Simulation summary

compound  method  remark  result
amorphous Co67Ta18Si15  r²SCAN  a learned potential made the glass; some cells are partly ordered  harmonic heat capacity at 500 K 0.315 J g⁻¹ K⁻¹; harmonic heat capacity at 600 K 0.318 J g⁻¹ K⁻¹
amorphous Hf0.65Ba0.35O1.65  r2SCAN+rVV10  a learned potential made the glass  harmonic heat capacity at 100 K 0.136 J g⁻¹ K⁻¹; harmonic heat capacity at 150 K 0.189 J g⁻¹ K⁻¹; harmonic heat capacity at 200 K 0.228 J g⁻¹ K⁻¹; harmonic heat capacity at 250 K 0.256 J g⁻¹ K⁻¹; harmonic heat capacity at 300 K 0.277 J g⁻¹ K⁻¹; harmonic heat capacity at 400 K 0.302 J g⁻¹ K⁻¹
amorphous P0.11Se0.89  r2SCAN+rVV10  a learned potential made the glass  harmonic heat capacity at 500 K 0.331 J g⁻¹ K⁻¹; harmonic heat capacity at 600 K 0.333 J g⁻¹ K⁻¹
amorphous Hf55Zr29Si16 oxide  r2SCAN+rVV10  a learned potential made the glass  harmonic heat capacity at 500 K 0.407 J g⁻¹ K⁻¹; harmonic heat capacity at 600 K 0.422 J g⁻¹ K⁻¹
amorphous Bi0.4Ta0.12Te0.48O1.86  r2SCAN+rVV10  a learned potential made the glass  harmonic heat capacity at 500 K 0.332 J g⁻¹ K⁻¹; harmonic heat capacity at 600 K 0.340 J g⁻¹ K⁻¹
amorphous aluminum calcium boron oxynitride (Ca/(Al+Ca+B) = 0.34, B/(Al+Ca+B) = 0.16, N/(N+O) = 0.38)  r2SCAN+rVV10  a learned potential made the glass  harmonic heat capacity at 500 K 0.962 J g⁻¹ K⁻¹; harmonic heat capacity at 600 K 1.01 J g⁻¹ K⁻¹
amorphous silicon zirconium oxynitride (Zr/(Si+Zr) = 0.06, N/(N+O) = 0.28)  r2SCAN+rVV10  a learned potential made the glass  harmonic heat capacity at 500 K 0.912 J g⁻¹ K⁻¹; harmonic heat capacity at 600 K 0.974 J g⁻¹ K⁻¹
amorphous Ti0.23Ta0.22Te0.55O2.11  r2SCAN+rVV10  a learned potential made the glass  harmonic heat capacity at 500 K 0.448 J g⁻¹ K⁻¹; harmonic heat capacity at 600 K 0.463 J g⁻¹ K⁻¹
amorphous hafnium silicon oxynitride (Si/(Hf+Si) = 0.27, N/(N+O) = 0.48)  r2SCAN+rVV10  a learned potential made the glass  harmonic heat capacity at 500 K 0.346 J g⁻¹ K⁻¹; harmonic heat capacity at 600 K 0.361 J g⁻¹ K⁻¹
amorphous Si35Te65  r2SCAN+rVV10  a learned potential made the glass  harmonic heat capacity at 500 K 0.260 J g⁻¹ K⁻¹; harmonic heat capacity at 600 K 0.263 J g⁻¹ K⁻¹
amorphous Zr0.65Au0.13Ni0.12Si0.1  r²SCAN  a learned potential made the glass  harmonic heat capacity at 100 K 0.180 J g⁻¹ K⁻¹; harmonic heat capacity at 150 K 0.218 J g⁻¹ K⁻¹; harmonic heat capacity at 200 K 0.235 J g⁻¹ K⁻¹; harmonic heat capacity at 250 K 0.245 J g⁻¹ K⁻¹; harmonic heat capacity at 300 K 0.250 J g⁻¹ K⁻¹; harmonic heat capacity at 400 K 0.256 J g⁻¹ K⁻¹
amorphous Fe0.64Ni0.21B0.15  r²SCAN  a learned potential made the glass  harmonic heat capacity at 100 K 0.238 J g⁻¹ K⁻¹; harmonic heat capacity at 150 K 0.333 J g⁻¹ K⁻¹; harmonic heat capacity at 200 K 0.388 J g⁻¹ K⁻¹; harmonic heat capacity at 250 K 0.421 J g⁻¹ K⁻¹; harmonic heat capacity at 300 K 0.442 J g⁻¹ K⁻¹; harmonic heat capacity at 400 K 0.466 J g⁻¹ K⁻¹
amorphous Ti0.92Pb0.08O1.92  r2SCAN+rVV10  a learned potential made the glass  harmonic heat capacity at 500 K 0.709 J g⁻¹ K⁻¹; harmonic heat capacity at 600 K 0.735 J g⁻¹ K⁻¹
amorphous Ta0.16Zr0.15La0.05Te0.64O2.06  r2SCAN+rVV10  a learned potential made the glass  harmonic heat capacity at 100 K 0.171 J g⁻¹ K⁻¹; harmonic heat capacity at 150 K 0.241 J g⁻¹ K⁻¹; harmonic heat capacity at 200 K 0.292 J g⁻¹ K⁻¹; harmonic heat capacity at 250 K 0.331 J g⁻¹ K⁻¹; harmonic heat capacity at 300 K 0.359 J g⁻¹ K⁻¹; harmonic heat capacity at 400 K 0.396 J g⁻¹ K⁻¹
amorphous Sb57Te43  r2SCAN+rVV10  a learned potential made the glass  harmonic heat capacity at 500 K 0.199 J g⁻¹ K⁻¹; harmonic heat capacity at 600 K 0.200 J g⁻¹ K⁻¹
an amorphous solid of 22.0% Ga, 24.0% Sn, 54.0% Te by atoms  r2SCAN+rVV10  a learned potential made the glass  harmonic heat capacity at 500 K 0.219 J g⁻¹ K⁻¹; harmonic heat capacity at 600 K 0.220 J g⁻¹ K⁻¹